r2SCAN+rVV10 run on non-crystalline Si₂N₂O, reaction Si-N + H2S → Si-SH + H-N of one molecule with one Si-N bond, at one 1.72 Å bond picked for a low transition state, with the attacked Si bonded to 1 O and 3 N, and the leaving N to 3 Si at angles of 87° and 122° to the bond (remark: barely checked against measurements; a learned potential made the glass; probably about 0.2 eV too low, to judge by coupled cluster on molecules; the attacked bond doesn't fully break) finished: transition state energy ETS (referenced to the free gas and pristine glass) = 1.17 eV, reaction barrier measured from the molecule's most stable state beside the bond = 0.86 eV
ωB97X-D3(BJ) run on the gas-phase ligand exchange SiH2ClCH3 + Al(CH3)3 → SiH2(CH3)2 + Al(CH3)2Cl finished: d(Si–C) of the new bond in the first product = 1.87 angstrom, first-product Mayer bond order for the newly created Si–C bond = 1.10, Hirshfeld stockholder charge on the first product's silicon atom = 0.34 e, length of the new aluminum–chlorine bond in the second reaction product = 2.11 angstrom, Mayer's bond order for the new aluminum-chlorine bond in the second-listed product = 1.14, net charge on Al in the second product from Hirshfeld population analysis = 0.58 e
HSE06//r2SCAN+rVV10 run on initially bare (111)-oriented Cu₂O after a surface uptake of 7.3 × 10¹⁴ HCl/cm², removal of one surface atom as CuCl(g), 1.24 nm² cell (remark: not checked against measurements; a rebuilt layer, which a real surface needn't reach; an upper bound) finished: lowest removal energy found among the sites, with any ligands supplied by the surface = 2.31 eV
DFT-r2SCAN run on amorphous In-Ga-Zn oxide (In:Ga:Zn = 1:3:6), hydroxyl's O at interstitial H (charge +1) (remark: such values missed their lab check; a learned potential made the glass; some sites aren't minima in HSE06; some sites include a lasting rearrangement of the glass) finished: average absolute ¹⁷O quadrupole coupling constant C_Q for the 3 sites where O is bonded to 1 In and 1 Zn = 7.16 MHz, average absolute ¹⁷O quadrupole coupling constant C_Q for the 6 sites where O is bonded to 1 In and 2 Zn = 4.43 MHz, size of the quadrupole coupling C_Q of ¹⁷O, mean over the 8 sites where it's bonded to 3 Zn = 4.55 MHz
LAK on r2SCAN geometries run on amorphous In-Ga-Zn oxide (In:Ga:Zn = 3:2:1), In atom (bonded to 6 O; 3.49 Å from the defect) at an O vacancy holding one H (charge -1; as H on metal; the missing O was bonded to 2 In and 1 Ga; nearest metals In at 1.9 Å, In at 2.1 Å, Ga at 2.4 Å, Ga at 3.3 Å and Ga at 3.4 Å) (remark: such values missed their lab check, which had only other elements; a learned potential made the glass; it may ionize in a larger cell; metals trap two of the electrons, and in HSE06 such forms are almost never as stable as charge +1) finished: ¹¹⁵In quadrupolar coupling constant C_Q = -294 MHz
r2SCAN with a full core hole run on amorphous oxide with a metal composition of In:Ga:Zn = 1:2:1, O atom (neighbours Ga at 1.85 Å (which has 4 O), Zn at 1.92 Å (4 O), In at 2.06 Å (4 O); 3.03 Å from the defect) at an O vacancy (charge 0; the missing O was bonded to 1 In, 1 Ga and 1 Zn; nearest metals Ga at 1.7 Å, Zn at 1.7 Å, In at 2.9 Å, Ga at 3.1 Å and Ga at 3.2 Å) (remark: such values missed their lab check; a learned potential made the glass; includes a lasting rearrangement of the glass) finished: defect-induced shift of the same atom's O K-edge onset = -0.29 eV, O K-edge XAS centroid shift vs. the same atom in the defect-free structure = -0.02 eV
binary-encounter-Bethe (BEB) theory on G0W0 levels//ωB97X-D3(BJ) run on gaseous CuCp(py), name: (cyclopentadienyl)(pyridine)copper (remark: not checked against measurements) finished: ⟨σ_ion v⟩ for Maxwellian electrons at kT_e = 2 eV = 1.8e-15 m³/s, ⟨σ_ion v⟩ for Maxwellian electrons at kT_e = 3 eV = 9.5e-15 m³/s, ⟨σ_ion v⟩ for Maxwellian electrons at kT_e = 5 eV = 4.7e-14 m³/s, ⟨σ_ion v⟩ for Maxwellian electrons at kT_e = 10 eV = 2.2e-13 m³/s
PBEsol at r2SCAN's lattice run on cubic cadmium telluride, P_Te–V_Te center, charge +1, Cs symmetry, local vibrational mode: the highest of 4 found about its light atoms, mainly a stretch of Cd-P finished: ω_harm (64-site cell, 1 k-point) = 323 1/cm
DFT-r2SCAN run on amorphous oxide with a metal composition of In:Ga:Zn = 1:1:4, Ga atom (bonded to 4 O; 3.72 Å from the defect) at an O vacancy holding one H (charge -1; as H on metal; the missing O was bonded to 1 Ga and 2 Zn; nearest metals Ga at 1.6 Å, Zn at 1.7 Å, Zn at 2.3 Å, Zn at 3.1 Å and Zn at 3.2 Å) (remark: such values missed their lab check; a learned potential made the glass; metals trap two of the electrons, and in HSE06 such forms are almost never as stable as charge +1) finished: ⁷¹Ga quadrupole coupling C_Q (eQV_zz/h) = 11.5 MHz, quadrupolar asymmetry parameter ηQ = 0.34
RPBE on r2SCAN geometries run on Si(100)-(2×1) surface with all dimers doubly occupied by Cl (one per dimer atom), one impact of a neutral 25 eV He atom, incident along the normal, aimed at a point 0.1 Å from the highest Si atom, on a line that passes 0.75 Å from Cl 1.9 Å above the top and 0.10 Å from Si at the top, slab at 0 K, at the moment of the greatest force on the projectile (remark: not checked against measurements; one trajectory, not a mean) finished: potential energy relative to the slab at rest and the projectile at infinity = 17.62 eV
optB88-vdW//rev-vdW-DF2 run on the reaction Rh(acac)(cod)* → Rh(cod)* + acac* on Rh(111) precovered with 5.7 CO per nm², 1.57 nm² cell, acac: acetylacetonate, cod: 1,5-cyclooctadiene (remark: the same calculation in rev-vdW-DF2 missed its lab check on clean surfaces' barriers; DFT didn't follow the whole path) finished: Ea from the adsorbed reactant = 0.40 eV, apparent activation barrier, referenced to the gas-phase reactant = -2.73 eV
G0W0@ωB97X-D3(BJ)//ωB97X-D3(BJ) run on gaseous Sn(allyl), name: (allyl)tin (remark: not checked against measurements) finished: binding energy of occupied level 13, counted from the highest, with levels of like energy grouped = 25.5 eV
ωB97M-V/C-PCM//B3LYP-D4 run on the aqueous cleavage of the Si-C bond of SiF3-CH2F (a cluster model of a low-k film, as made or after a plasma) by water, 3 further explicit waters, in pure water, associative path (remark: this method missed its lab check; the change with temperature is unreliable) finished: log10 of the reaction rate per bond in 1/s from the Eyring equation for pure water at 80 °C = -9.1, log10 of the reaction rate per bond in 1/s from the Eyring equation for pure water at 160 °C = -6.5
r2SCAN+rVV10 + transition-state theory with a kT/h prefactor run on oxygen vacancy close to the Si(001)–SiO₂ interface in structural model 3, 0.9 Å into the Si from interface 1, total charge 0, reaction: Si-Si + H2O → Si-OH + H-Si (remark: one path at one site in one model; the bonds that change differ from those named; not checked against measurements) finished: common logarithm of the zero-point-corrected back-reaction rate in s⁻¹ at 125 °C = -5.6, common logarithm of the zero-point-corrected back-reaction rate in s⁻¹ at 400 °C = 2.2
r2SCAN + transition-state theory run on O_i in a-In-Ga-Zn-O (In:Ga:Zn = 4:1:1), mean over sites (remark: a learned potential made the glass; not checked against measurements; it may sooner change its charge at most sites; a lower hop is often missed) finished: log10 Γ for the lowest-barrier hop of the O–O bond onto a different pair of O, Γ in s⁻¹, q = 0, 100 °C = 0.3, log10 Γ for the lowest-barrier hop of the O–O bond onto a different pair of O, Γ in s⁻¹, q = 0, 250 °C = 4.0, log10 Γ for the lowest-barrier hop of the O–O bond onto a different pair of O, Γ in s⁻¹, q = 0, 400 °C = 6.0
HSE06 on r2SCAN+rVV10 geometries run on polar o-Hf₀.₅Zr₀.₅O₂ with 6.25% of the cations replaced by Er and 1.56% of the O sites left vacant as compensation, (001) film at -2% biaxial strain, one quasi-random Hf15Zr15Er2O63 cell, uniform polarization reversal through the tetragonal structure (remark: 4f levels left out) finished: calculated bandgap (at the transition state) = 5.30 eV
DFT-r2SCAN run on oxygen vacancy near the a-La₂O₃/a-SiO₂ interface, 1.8 Å into the amorphous La2O3 from interface 1, at a site bonded to 4 La (remark: one site in one model; shallow levels aren't counted; the defect moves or rebonds away from this site; a lower structure may be missing) finished: stable charge state q at EF = EV (amorphous La₂O₃) = 2 e, equilibrium charge state at EF = EC in a-La₂O₃ = 0.00 e
optB88-vdW//rev-vdW-DF2 run on surface reaction MoO₂* → MoO* + O* over Si-terminated Mo₃Si(110) with a preadsorbed O density of 11.8 per nm², 1.35 nm² cell (remark: the same calculation in rev-vdW-DF2 missed its lab check on clean surfaces' barriers; the surface itself rearranges; the layer rearranges into a higher form than its reference, and a lower one may exist; the layer has a lower arrangement that the search missed) finished: Ea from the adsorbed reactant = 1.32 eV
BEEF-vdW on rescaled rev-vdW-DF2 geometries run on substitutional Ga at a site 2.3 Å below the Ru(101̄1) surface (remark: the same calculation in rev-vdW-DF2 missed its lab check on pure metals) finished: substitution energy E_sub with GaH₃ gas minus 3/2 H₂ as the Ga reservoir and solid Ru as the Ru reservoir = -1.29 eV, solute segregation energy (zero at the corresponding site 4.4 Å deep, negative where this site is more stable) = 0.15 eV
binary-encounter-Bethe (BEB) theory on G0W0 levels//ωB97X-D3(BJ) run on gaseous ZrOCl, name: chlorooxozirconium (remark: not checked against measurements) finished: peak value of the total electron ionisation cross-section Q_ion = 10.5 Å², position of the maximum in the electron ionisation cross-section = 70 eV
ωB97M-V/SMD//B3LYP-D4 run on reaction of the SiGe model cluster Ge(OH)₃-SiH₃ with OH⁻ and N(CH₃)₄⁺ in water that breaks the Ge–Si bond, 3 further explicit waters, etchant at 1 mol/L, its parts already together, associative path (remark: this method missed its lab check; the change with temperature is unreliable; ωB97M-V's barriers for Ge and SiGe are far above those from measured etch rates) finished: ΔG‡ at 80 °C (maximum rise in G from the reactants or any prior minimum) = 83.8 kJ mol⁻¹, per-bond log10 TST rate (rate in s⁻¹) for 1 M preassociated etchant at T = 80 °C = 0.5
r2SCAN ΔSCF on r2SCAN+rVV10 geometries run on bare diamond(100), with symmetric dimers (2×1), surface C atom (bonded to 3 C, and to C of the adsorbate; 0.1 Å above the adsorbate-free surface's top heavy atom; one of 2 alike) beside reacted acetylacetone (enol) (split into C5H7O2 (on C) and H (on C)), coverage 0.99 per nm² (remark: other products may be lower) finished: C 1s binding energy (referenced to the vacuum level of the adsorbate-free surface, calibrated to one measured line) = 290.54 eV, EB(C 1s) − EB(substrate C 1s) = -0.41 eV, initial-state C 1s chemical shift referenced to the substrate signal = -0.49 eV, C 1s XPS shift due to final-state effects, measured from the substrate's own peak = 0.08 eV
r2SCAN on r2SCAN+rVV10 geometries run on non-crystalline HfAl₂O₅, reaction Al-O + H2 → Al-H + H-O of one molecule with one Al-O bond, lowest found in a search over such bonds (remark: barely checked against measurements; a learned potential made the glass; probably about 0.2 eV too low, to judge by coupled cluster on molecules; the search is unsure in glasses with a metal; includes a lasting rearrangement of the glass) finished: transition state energy ETS (referenced to the free gas and pristine glass) = 0.83 eV
DFT-r2SCAN run on w-Zn₀.₆₇Mg₀.₃₃O with Na at 8.33% of the metal sites and charge-balancing vacancies at 4.17% of the O sites, stress-free, one quasi-random Zn28Mg16Na4O46 cell, uniform polarization reversal through the layered hexagonal structure (remark: the same calculation in r2SCAN+rVV10 missed its lab check; real films switch at far lower fields) finished: intrinsic coercive field for forward switching, from the steepest slope of the energy path = 11.8 MV/cm, Ec,int from the path's maximum slope, backward direction = 11.7 MV/cm
DFT-r2SCAN run on In-Zn-O in the amorphous phase (In:Zn at. ratio 1:1), Zn atom (bonded to 4 O; 2.74 Å from the defect) at an O vacancy (charge +2; the missing O was bonded to 2 In and 2 Zn; nearest metals In at 2.4 Å, In at 2.7 Å, Zn at 2.7 Å, Zn at 2.7 Å and Zn at 2.7 Å) (remark: such values missed their lab check; a learned potential made the glass) finished: C_Q(⁶⁷Zn) = 24.6 MHz, quadrupolar asymmetry parameter ηQ = 0.53
DFT-r2SCAN run on hexagonal germanium dioxide, Hf_Ge–Si_Ge center, charge 0 finished: q_Bader(O) for one atom 4.6 Å from the defect center = -1.26 e
LAK on r2SCAN geometries run on Ga-Zn-O in the amorphous phase (Ga:Zn at. ratio 2:1), Ga atom (with a share of the trapped electrons; neighbours O at 1.84, 1.92 and 1.99 Å; nearest metal Ga at 2.52 Å; 3.95 Å from the defect) at interstitial H (charge -1; as a hydroxyl; nearest metals Ga at 2.4 Å, Ga at 2.5 Å, Ga at 2.6 Å, Ga at 2.8 Å and Zn at 3.0 Å) (remark: such values missed their lab check; a learned potential made the glass; metals trap two of the electrons; includes a lasting rearrangement of the glass) finished: ⁷¹Ga quadrupole coupling C_Q (eQV_zz/h) = -31.0 MHz, quadrupolar asymmetry parameter ηQ = 0.70
r2SCAN ΔSCF run on amorphous In-Ga-Zn oxide (In:Ga:Zn = 3:1:2), hydroxyl's O at interstitial H (charge +1) (remark: a learned potential made the glass; without the cell's charged background, about 0.2 eV higher per unit of positive charge; some sites aren't minima in HSE06; some sites include a lasting rearrangement of the glass) finished: O 1s BE shift vs. the defect-free film's O mean (average of 29 sites) = 1.47 eV, XPS binding-energy shift of O 1s from the oxygen average in the defect-free film (lowest value among 29 sites) = 0.76 eV, maximum ΔEB(O 1s) over 29 sites, referenced to the mean for O in the defect-free film = 2.06 eV, O 1s XPS binding energy shift from the oxygen average of the defect-free film, mean of the 9 sites coordinated to 2 In and 1 Zn = 1.53 eV, ΔEB(O 1s) relative to the O average in the defect-free film (mean of the 6 sites coordinated to 3 In) = 1.54 eV
LC-ωPBE-D3(BJ)/SMD//B3LYP-D4 run on splitting of GeF₃-OSiH₃ (model cluster for the oxide of SiGe) at its Ge–O bond by HF together with H₃O⁺ in aqueous medium, 3 further explicit waters, etchant at 1 mol/L, its parts already together, associative path (remark: this method missed its lab check; the vibrations don't confirm a saddle) finished: ΔG‡ at 25 °C (maximum rise in G from the reactants or any prior minimum) = 34.5 kJ mol⁻¹, per-bond log10 TST rate (rate in s⁻¹) for 1 M preassociated etchant at T = 25 °C = 6.7
binary-encounter-Bethe (BEB) theory on G0W0 levels//ωB97X-D3(BJ) run on gaseous AlH2Ph, name: dihydrido(phenyl)aluminium (remark: not checked against measurements) finished: electron-impact TICS at 70 eV = 18.1 Å², electron-impact TICS at 100 eV = 17.3 Å², electron-impact TICS at 200 eV = 13.3 Å², electron-impact TICS at 500 eV = 7.63 Å², electron-impact TICS at 1000 eV = 4.58 Å²
harmonic transition-state theory on rev-vdW-DF2 run on Mo(acac)3* → Mo(CH₃C(O)CC(CH₃)O)(acac)2* + H* step on molybdenum (110) bearing 3.4 adsorbed C₂H₅ per nm², 1.75 nm² cell, acac: acetylacetonate (remark: this method missed its lab check on clean surfaces' barriers; may be too fast, as any rise to the separated fragments isn't counted) finished: decadic logarithm of the forward rate coefficient in s⁻¹ at 200 °C = 12.0, decadic logarithm of the forward rate coefficient in s⁻¹ at 300 °C = 12.3, decadic logarithm of the forward rate coefficient in s⁻¹ at 400 °C = 12.4, log10 of the reactive sticking coefficient at 300 °C, neglecting site blocking by the layer = 0.0
DD-PBE0 on r2SCAN geometries run on amorphous Nb₂O₅ with one added Ni atom, charge +2, Fermi level at mid-gap, mean over cells' lowest sites (remark: not checked against measurements; a learned potential made the glass) finished: E_sol vs. isolated Ni atom = -5.78 eV